First-principles data

tetragonal RaBa(O2)2 (#129) by HSE06 -> calculated E_g (direct) 3.92 eV
triclinic PbHg10TcTe4S8 (#1) by HSE06 -> calculated E_g (direct) 0.58 eV
double perovskite Ba2InNbO6 by HSE06 -> calculated E_g (direct) 5.17 eV
OsPt2Sb2As2Te2 (P21) by HSE06 -> calculated E_g (direct) 0.57 eV, calculated energy gap including spin-orbit interaction 0.26 eV
Na2HfGeO5 (P21/c) by HSE06 -> calculated E_g (direct) 5.08 eV
monoclinic Zn2Al2Se5 (#4) by HSE06 -> calculated E_g (direct) 3.10 eV
BiO(IO3) (Pca21) by HSE06 -> calculated E_g (direct) 3.87 eV, calculated energy gap including spin-orbit interaction 3.34 eV; vs measured: optical gap 3.2 eV (powder, indirect, hydrothermal 24 h, 30 nm crystallites, diffuse reflectance Tauc plot)
ZnSe by HSE06 -> calculated E_g (direct) 2.48 eV, calculated energy gap including spin-orbit interaction 2.34 eV; vs measured: band gap 2.8 eV (cubic), band gap 2.58 eV (sphalerite, at Γ)
Cs5Cd3F11 (P4/mmm) by r2SCAN+rVV10 -> calculated E_g (direct) 4.76 eV
tetragonal Cu2FeI4 (#82) by HSE06 -> calculated E_g (direct) 2.60 eV
tetragonal ordered Ba0.5Sr0.5WO4 (#82) by r2SCAN -> calculated E_g (direct) 5.06 eV
rhombohedral CsAcTe2 (#166) by HSE06 -> calculated E_g (direct) 2.89 eV, calculated energy gap including spin-orbit interaction 2.20 eV